Calculated properties

* CH3SnNO [#62]: rVV10 mh* (harmonic average over directions) 3.154 m0
* K2TeAt6 [I4/m]: DD-RSH-CAM calculated bandgap energy 2.0 eV
* InScZnO4 [#160]: PET-OMAD-S (machine-learned potential) average volume per atom 13 Å^3/atom
* Au2Mo2O7 [#2]: DFT-HSE06 average volume per atom 17 Å^3/atom
* μ-W6Fe7: DFT (LDA) mean density of states in a window of roughly ±0.4 eV centred on EF 1.244 states/eV per atom, spin polarization around the Fermi energy -8.36 %, largest atomic spin magnetic moment 0.668 μ_B
* PAt3 [#148], +0.75% biaxial strain in the (0001) plane: TASK average electron effective mass 0.37 m0
* Ga7NP3As3 [#160]: MACE-MPA-0 (machine-learned potential) Hill shear modulus 32.24 GPa, Hill-averaged Young's modulus 84.59 GPa, C11 115.9 GPa, C12 60.25 GPa, C13 44.18 GPa, C33 147.2 GPa
* Ga7AlP4Bi4 [#160]: SevenNet-l3i5 (machine-learned potential) Hill shear modulus 20.27 GPa, Hill-averaged Young's modulus 53.69 GPa, C11 74.17 GPa, C12 35.82 GPa, C13 36.96 GPa, C33 93.55 GPa
* SrTlO6I [#149], -2% uniaxial strain along [1-100]: DD-r2SCANH calculated bandgap energy 4.6 eV
* MnNi5Ga4 [#123], at 5 GPa: DFT-r2SCAN total magnetic moment per atom 0.5 μB per atom
* Na2BaSiSe4 [I-42m]: MVS average electron effective mass 0.45 m0
* Ba2AuIn7 [#115]: PET-OMAD-S (machine-learned potential) (remark: without LO-TO splitting) maximum zone-center phonon frequency (no LO-TO splitting) 163 cm⁻¹